r2SCAN gives ZrCuSi (P4/nmm) a reflectivity (450 nm) of 47 %, a reflectivity (550 nm) of 47 %, a reflectivity (633 nm) of 46 % and a reflectivity (650 nm) of 46 %. r2SCAN predicts that MgTi2Ta (P4/mmm) has a reflectivity (450 nm) of 49 %, a reflectivity (550 nm) of 54 %, a reflectivity (633 nm) of 59 % and a reflectivity (650 nm) of 59 %. r2SCAN gives HfTiZnAl (P4mm) a reflectivity (450 nm) of 51 %, a reflectivity (550 nm) of 54 %, a reflectivity (633 nm) of 53 % and a reflectivity (650 nm) of 53 %. r2SCAN gives CrMn$_{2}$B$_{6}$ (Immm) a reflectivity (450 nm) of 47 %, a reflectivity (550 nm) of 49 %, a reflectivity (633 nm) of 51 % and a reflectivity (650 nm) of 52 %. r²SCAN+rVV10 gives CaScTe$_{2}$ (R$\bar{3}$m) a reflectivity (450 nm) of 24 %, a reflectivity (550 nm) of 19 %, a reflectivity (633 nm) of 16 % and a reflectivity (650 nm) of 16 %. r2SCAN predicts that Ag$_{9}$ZnIn$_{2}$ (P4/mmm) has a reflectivity (450 nm) of 73 %, a reflectivity (550 nm) of 83 %, a reflectivity (633 nm) of 87 % and a reflectivity (650 nm) of 87 %. r2SCAN gives SrCa$_{4}$Rh (Immm) a reflectivity (450 nm) of 46 %, a reflectivity (550 nm) of 53 %, a reflectivity (633 nm) of 62 % and a reflectivity (650 nm) of 64 %. r2SCAN gives YbHfRh$_{2}$ (P4/mmm) a reflectivity (450 nm) of 36 %, a reflectivity (550 nm) of 47 %, a reflectivity (633 nm) of 53 % and a reflectivity (650 nm) of 54 %. r2SCAN gives PtZn$_{2}$Ga (P6$_{3}$/mmc) a reflectivity (450 nm) of 53 %, a reflectivity (550 nm) of 48 %, a reflectivity (633 nm) of 51 % and a reflectivity (650 nm) of 50 %. r2SCAN predicts that SmPdAs (P6$_{3}$mc) has a reflectivity (450 nm) of 39 %, a reflectivity (550 nm) of 51 %, a reflectivity (633 nm) of 53 % and a reflectivity (650 nm) of 54 %. r2SCAN gives Fe$_{2}$MnGa (P4/mmm) a reflectivity (450 nm) of 56 %, a reflectivity (550 nm) of 59 %, a reflectivity (633 nm) of 60 % and a reflectivity (650 nm) of 61 %. r2SCAN gives Zr$_{4}$NiCu (I422) a reflectivity (450 nm) of 57 %, a reflectivity (550 nm) of 59 %, a reflectivity (633 nm) of 66 % and a reflectivity (650 nm) of 68 %.